Computed values

Crystal & Functional & Remark & Nearest surface N distance from adsorbate Ta [Å] & Shortest adsorbate-surface Ta-Ta bond length [Å] & Nearest surface Ta distance from adsorbate C [Å] & Nearest surface Ta distance from adsorbate H [Å] & Maximum C-C bond length within the adsorbate [Å] & max. Ta-C bond length (adsorbate) [Å] \\
\hline
TaH(NH3)Cp2 adsorbed on N-terminated ε-TaN(10-11) & rev-vdW-DF2 & an adsorbate's ring lies on the surface, and has nearly left its metal & 2.08 & 2.77 & 2.30 & 1.95 & 1.52 & 2.47 \\